{"compound": "CdH2", "space_group": "Fm-3m, cubic", "method": "r2SCAN", "volume [Å³/atom]": 11}
{"compound": "SnGe2(1 0 0) surface", "space_group": "C2/m, monoclinic", "system": "18.9 Å thick hydrogen-passivated film", "method": "PET-MAD-S 1.6 (machine-learned potential)", "surface energy relative to the bulk and H2 molecules [J/m²]": 0.522}
{"compound": "W2MoReS8", "space_group": "Pm, monoclinic", "method": "PBE+D3(BJ)", "mean spacing of the layers [Å]": 6.034}
{"compound": "TiCo2Hg", "space_group": "Fm-3m", "system": "(110) surface, 8.6 Å film", "method": "LDA", "remark": "doubtful: it includes the strain energy of another functional's geometry", "surface energy [J/m2]": 1.9}
{"compound": "WMn2Sn", "space_group": "Fm-3m, cubic", "method": "PET-OMat-S (machine-learned potential)", "formation energy [eV/atom]": 0.1}
{"compound": "NaLuS2", "space_group": "R-3m", "system": "neutral S interstitial, 28-atom cell, from the pure elements", "method": "PBEsol", "remark": "doubtful: it includes the strain energy of another functional's geometry", "formation energy [eV]": 1.3}
{"compound": "In2GaP3(0 1 0) surface", "space_group": "Imm2, orthorhombic", "system": "slab thickness = 12.1 Å", "method": "r2SCAN", "computed smallest direct gap [eV]": 1.502}
{"compound": "2H-tantalum disulphide", "space_group": "P63/mmc, hexagonal", "system": "N dopant on a S site (N_S), on 1 of 16 sublattice sites", "method": "PBE+D3(BJ)", "remark": "doubtful", "density of states within about 0.4 eV of the Fermi level [states/eV per atom]": 0.613}
{"compound": "AgAu3", "space_group": "Pm-3m", "method": "LDA", "remark": "doubtful", "bulk modulus [GPa]": 180}
{"compound": "CrTiHfN3", "space_group": "I4mm", "system": "(110) surface, 4.3 Å film", "method": "PBEsol", "net magnetic moment [μB/atom]": 0.3}
{"compound": "ordered Hf0.25Zr0.75N", "space_group": "Pm-3m, cubic", "method": "PBEsol", "formation energy [eV/atom]": -2.0}
{"compound": "CrMnP2S6", "space_group": "C2, monoclinic", "system": "ultrathin sheet, 2L", "method": "rev-vdW-DF2", "net magnetic moment [μB/atom]": 0.7}